Within PET-OMAD-S (machine-learned potential), wurtzite cadmium selenide ((11-20) in-plane biaxial strain of +1.6%, no out-of-plane cell relaxation) is found to have an energy relative to the unstrained cell of 4.898 meV/atom and a mean in-plane stress, positive in tension of 1.694 GPa.

Within rSCAN, hexagonal-diamond Ge (P63/mmc) (+2% uniaxial strain along [1-100]) is found to have an energy relative to the unstrained cell of 3.588 meV/atom and a uniaxial stress, positive in tension of 2.623 GPa.